Task: estimate the PET-MAD-S 1.6+D3(BJ) (machine-learned potential) result for the (100) surface of RaAg2SiSe4 (I222) (10.3 Å film) (remark: doubtful).
Answer: E_surf 0.47 J/m^2

Task: estimate the DFT-HSE06 result for the AgGaS2 (100) surface (No. 31) (7.8 Å film).
Answer: E_surf 0.18 J/m^2

Q: What does DFT-r2SCAN give for the Ba4Mg5Y (110) surface (No. 123) (5.8 Å film)?
A: The E_surf is 0.48 J/m^2.

Task: estimate the TM result for the AuNiSn6 (10-10) surface (No. 148) (3.7 Å film) (remark: doubtful: it includes the strain energy of another functional's geometry).
Answer: E_surf 0.67 J/m^2

Task: estimate the DFT-HSE06 result for the AlCu6 (11-20) surface (No. 166) (5.2 Å film) (remark: doubtful: it includes the strain energy of another functional's geometry).
Answer: E_surf 1.39 J/m^2

Q: What does DFT-r2SCAN give for the (110) surface of La4AgAl (P4/mmm) (5.4 Å film)?
A: The E_surf is 0.72 J/m^2.

Q: What does DFT-r2SCAN give for the GeHfPt (001) surface (No. 62) (7.6 Å film)?
A: The E_surf is 2.07 J/m^2.

Q: What does CHGNet 0.3.0 (machine-learned potential) give for the β-CN2Sr (11-20) surface (No. 166) (3.9 Å film)?
A: The E_surf is 0.36 J/m^2.